DFT results

- uncovered (110) face of tungsten, surface W atom (bonded to H and 10 W, and to S of the adsorbate; 0.1 Å above the adsorbate-free surface's top heavy atom) beside reacted HexSH (split into C6H13S (on W) and H (on W)), coverage 0.88 per nm²: r2SCAN ΔSCF on r2SCAN+rVV10 geometries (remark: its lab check passed, but had no case like this; other products may be lower) BE(W 4f7/2) relative to the Fermi edge with single-line experimental calibration 31.32 eV, tungsten 4f7/2 core-electron binding energy shift (ΔCEBE) from the same level in the substrate -0.08 eV, W 4f7/2 initial-state shift vs. the substrate line 0.08 eV, final-state contribution to the W 4f7/2 core-level shift relative to the substrate peak -0.16 eV